When the (110) surface plane of Ba2YNbO6 [Fm-3m, #225] (film thickness 8.9 Å) is calculated with PBEsol, the γ_surf is 1.33 J m-2.

We ran PET-OMAD-S (machine-learned potential) on the (100) surface plane of Pt2GeSi [Pmn21, #31] (film thickness 3.7 Å) and found that its γ_surf is 1.16 J m-2.

We ran MACE-MPA-0 (machine-learned potential) on the (11-20) surface plane of CdCuSe2 [R3m, #160] (film thickness 8.0 Å) and found that its γ_surf is 0.24 J m-2.

When the (001) surface plane of fcc Ti (film thickness 10.3 Å) is calculated with r2SCAN, the γ_surf is 1.74 J m-2. As measured, Ti (phase not stated) has a mean surface energy of 1.7 J/m² (high temperature, printed temperature unit doubtful).

When the (11-20) surface plane of YAlO3 [R-3c, #167] (film thickness 7.9 Å) is calculated with PBEsol, the γ_surf is 1.46 J m-2.

When the (010) surface plane of Ta2WMoSi8 [Cmm2, #35] (film thickness 8.0 Å) is calculated with PET-OMAD-S (machine-learned potential), the γ_surf is 2.24 J m-2.

When the (001) surface plane of perovskite SrSnO3 [Pnma, #62] (film thickness 11.6 Å) is calculated with rSCAN (remark: doubtful: it includes the strain energy of another functional's geometry), the γ_surf is 1.44 J m-2.

When the (110) surface plane of Hf3C2N [I4/mmm, #139] (film thickness 9.1 Å) is calculated with PBEsol, the γ_surf is 1.83 J m-2.